Calculated properties

Formula; Space group; System; Theory; Remark; γ_surf [J/m²]
RhW(1 1 0); #123; film thickness 5.8 Å; r2SCAN+rVV10; doubtful: it includes the strain energy of another functional's geometry; 3.76
CoHf5Ru4(1 0 1); #123; film thickness 6.3 Å; HISS; doubtful: it includes the strain energy of another functional's geometry; 2.95
SrCuMnSe3; Cmcm; (110) surface, 11.2 Å film; HSE06 hybrid DFT; doubtful: it includes the strain energy of another functional's geometry; 0.35
As2BaIrRu(1 0 0); #119; film thickness 8.2 Å; DFT (PBEsol); -; 1.25
inverse perovskite Ba3GeO(0 0 1); #62; film thickness 7.4 Å; r2SCAN meta-GGA; -; 0.40
Al3La3RhSn2(10-10); #189; film thickness 12.9 Å; HSE06 hybrid DFT; doubtful: it includes the strain energy of another functional's geometry; 0.89
AuNiTaTi(1 1 0); #99; film thickness 9.0 Å; PET-OMat-S (machine-learned potential); -; 1.93
LaRhCuZn; R3m; (11-20) surface, 6.4 Å film; DFT (PBEsol); -; 1.27
AsCrRh(10-10); #189; film thickness 22.1 Å; r2SCAN meta-GGA; not the ground state; 1.47
IrLi4O4(1 0 1); #87; film thickness 9.8 Å; r2SCAN meta-GGA; "not the ground state; doubtful: two programs disagree under PBEsol"; 0.56
AlCo3Zr2(10-10); #194; film thickness 4.4 Å; r2SCAN+rVV10; -; 2.45
CaF6He2Zr(1 1 0); #225; film thickness 12.1 Å; r2SCAN+D3(BJ)-ATM; -; 0.63